Computed values

| Compound | Symmetry | Theory | Remark | Density of states within about 0.4 eV of the Fermi level [states/eV per atom] |
|---|---|---|---|---|
| Au7Ni | Fm-3m, #225 | AM05 | doubtful | 0.525 |
| PtCoO2 | R-3m | WC | - | 0.252 |